formula	symmetry	method	ΔHf [eV atom⁻¹]
CaYCuAg	F-43m	r2SCAN	-0.17
Na2CdCoO4	I-4	r²SCAN+U	-1.31